At the MACE-MPA-0 (machine-learned potential) level, Mg<sub>4</sub>SnSiO<sub>8</sub> in F-43m, cubic shows a bulk modulus B of 158 GPa.
At the PBE+D3(BJ) level, PtSeTe in P3m1, trigonal shows an electronic density of states near the Fermi level (within about 0.2 eV) of 0.332 states/eV per atom.